{"formula": "monoclinic B3N2As", "sg": "Cm", "xc": "rev-vdW-DF2", "atomic volume [Å³ per atom]": 10.5}